First-principles data

compound; symmetry; method; result
YCuSi; P63/mmc, No. 194; DFT-r2SCAN; "reflection dip wavelength λ_dip 460 nm; R_min at the reflectivity dip 29 %"
BaYMn2S5; P4/mmm, No. 123; DFT-r2SCAN; "absorption cross section per particle volume (C_abs/V) for a small sphere immersed in water, 400 to 700 nm 5.6 μm²/μm³; absorption cross section per particle volume (C_abs/V) for a small sphere immersed in water, 700 to 1350 nm 6.3 μm²/μm³"
ZrFe4B4; P42/nmc, No. 137; DFT-r2SCAN; "principal EFG component V_zz at the B site -0.64 ×10²¹ V/m²; asymmetry parameter η of the B EFG tensor 0.52; B NQCC (absolute value) 0.625 MHz; max. NQR freq. (B) 0.326 MHz"
Y2P; Pnma; DFT-r2SCAN; "average QTAIM atomic volume of Y 22.1 Å^3; average QTAIM atomic volume of P 29.8 Å^3"
C9H20LiN3O2S; P-1, No. 2; r²SCAN+rVV10; "pressure derivative of the band gap -63.5 meV/GPa; calculated V(dE_g/dV) 0.62 eV; calculated rate of change of the minimum vertical gap with the natural logarithm of volume 0.59 eV; bulk modulus 9.7 GPa"
ScHf2Rh3; P4/mmm, No. 123; DFT-r2SCAN; "reflection dip wavelength λ_dip 460 nm; R_min at the reflectivity dip 31 %"
ScTi2In; Ama2; DFT-r2SCAN; "magnetization 0.55 T; Fermi-level spin polarization 37 %"
Sc6In2CO; Fm-3m, No. 225; DFT-r2SCAN; volume 18.1 A^3/atom
Ta3V2B6; Cmmm; DFT-r2SCAN; E_form -0.86 eV per atom
SrPt2Ga5; Immm, No. 71; DFT-r2SCAN; "Drude plasma frequency 5.01 eV; root mean square (RMS) electron velocity on the Fermi surface 8.40 ×10⁵ m/s; figure of merit ρ_0λ 17.8 ×10⁻¹⁶ Ω m²; minimum unscreened plasma frequency 4.25 eV; Drude plasma energy (maximum over directions) 5.61 eV; product of resistivity and electron mean free path along the most favourable axis 14.5 ×10⁻¹⁶ Ω m²"
LaCuGa4; Cmcm, No. 63; DFT-r2SCAN; "imaginary part of the interband dielectric function at 0.5 eV 128; imaginary part of the interband dielectric function at 0.75 eV 80; imaginary part of the interband dielectric function at 1 eV 54; imaginary part of the interband dielectric function at 1.25 eV 40; imaginary part of the interband dielectric function at 1.5 eV 33; imaginary part of the interband dielectric function at 2 eV 25"
Ba2Mn(AsO4)2; P21/c, No. 14; r²SCAN+U; "avg. Bader charge (Ba) 1.68 e; avg. Bader charge (Mn) 1.57 e; avg. Bader charge (As) 2.78 e; avg. Bader charge (O) -1.31 e"